BrGeLaO2 in I4mm / revTPSS / electron effective mass: 0.57 m_0
UO<sub>2</sub>H<sub>2</sub> in R-3m / r²SCAN / electron effective mass: 3.03 m_0
CrSiO3 in Pmma, on the lattice of ZnSiO3 / rev-vdW-DF2 / electron effective mass: 0.60 m_0
LiIn5S4Se4 in P-42m, -2% uniaxial strain along [110] / GGA-PBEsol / electron effective mass: 0.14 m_0
Zn<sub>2</sub>BeCdS<sub>4</sub> in I-42m / HLE16 / electron effective mass: 0.31 m_0
TiAg<sub>2</sub>Te<sub>3</sub> in Cmc2<sub>1</sub> / r²SCAN (remark: doubtful: the gap is so narrow that the bands may be inverted) / electron effective mass: 0.77 m_0
CaNiCl6 in R-3 / HSE12s / electron effective mass: 2.86 m_0
UCs<sub>2</sub>Se<sub>4</sub> in I4/mmm / HSE / electron effective mass: 0.89 m_0
Ti<sub>2</sub>ZrBa<sub>3</sub>O<sub>9</sub> in Amm2, +1% biaxial strain parallel to (001), zero out-of-plane strain / GGA-PBEsol / electron effective mass: 0.69 m_0
C<sub>8</sub>H<sub>6</sub>S<sub>2</sub> in P2<sub>1</sub>/c / rVV10 / electron effective mass: 2.66 m_0
thiourea (CH4N2S) in Pnma / OFR2 / electron effective mass: 1.46 m_0
AgCa<sub>2</sub>LiCl<sub>6</sub> in R3 / GGA-PBEsol / electron effective mass: 0.48 m_0
ordered Sc<sub>2</sub>Te<sub>0.5</sub>Se<sub>2.5</sub> in C2 / HSE (remark: doubtful) / electron effective mass: 1.08 m_0
boron phosphide (BP) in P6<sub>3</sub>/mmc, (0001)-plane biaxial strain: -1.5% / r²SCAN / electron effective mass: 0.38 m_0; vs experiment: unstrained BP (zincblende, F-43m): electron mass 0.67 m_e (300 K)
ScN in P42/mnm / GGA-PBEsol / electron effective mass: 0.53 m_0
Mg2Cu4SiGeS6Se2 in Cm, at 10 GPa / WC / electron effective mass: 0.29 m_0
Ba2In2O5 in Ima2, +2% uniaxial strain along [010], other dimensions held / r²SCAN+D3(BJ) / electron effective mass: 0.27 m_0
ordered AlP<sub>0.5</sub>As<sub>0.5</sub> in Pmn2<sub>1</sub>, +2.4% uniaxial strain parallel to [010] / mBJ / electron effective mass: 0.35 m_0
AlGa<sub>7</sub>Te<sub>2</sub>Se<sub>6</sub> in P3m1, -1% uniaxial strain parallel to [1-100] / AK13 / electron effective mass: 0.60 m_0
Nb2SbO7F in Cmmm, -3% biaxial strain in the (001) plane / r²SCAN / electron effective mass: 0.74 m_0
LuCsCl<sub>2</sub>Br<sub>2</sub> in R3m, pressure: 2 GPa / GGA-PBEsol (remark: doubtful) / electron effective mass: 1.33 m_0
lonsdaleite silicon / GGA-PBEsol / electron effective mass: 0.27 m_0; vs experiment: Si (phase not stated): electron mass 0.19 m_e (light electrons (smaller of two masses))
Al<sub>4</sub>NP<sub>2</sub>As in Pmm2 / r²SCAN (remark: doubtful) / electron effective mass: 0.26 m_0
ordered AlAs<sub>0.75</sub>Sb<sub>0.25</sub> in R3m, +2% [0001] uniaxial strain, lateral dimensions fixed / HSE / electron effective mass: 0.32 m_0